Calculated properties

C54 titanium digermanide (Fddd), (1 1 1) slab | GGA-PBEsol | surface energy per unit area: 1.47 J/m^2
Li2Ca11Mg21Ge2O36 (P3m1), (0001) surface | r²SCAN (remark: may be polar) | surface energy per unit area: 2.01 J/m^2